First-principles data

Crystal & Theory & Ideal work of separation [J m-2] & Shortest interfacial contact distance [Å] & CPD [eV] \\
\hline
face-centered cubic Al(100) on orthorhombic CuTe(001) & r2SCAN+rVV10 & 0.363 & 2.89 & -0.405 \\